Simulation summary

LAK on r²SCAN geometries predicts that an O atom (bonded to 1 In, 1 Ga and 1 Zn; to 2 In and 1 Ga without the defect; 3.28 Å from the defect) at an O vacancy holding one H (charge -1; as H on metal; the missing O was bonded to 1 In and 3 Zn; nearest metals Zn at 1.7 Å, Zn at 1.9 Å, Zn at 2.6 Å, In at 3.1 Å and Ga at 3.3 Å) in InGaZnO4 in the amorphous phase (remark: such values missed their lab check; a learned potential made the glass; metals trap two of the electrons, and in HSE06 such forms are almost never as stable as charge +1) has a quadrupole coupling C_Q of ¹⁷O of -3.50 MHz.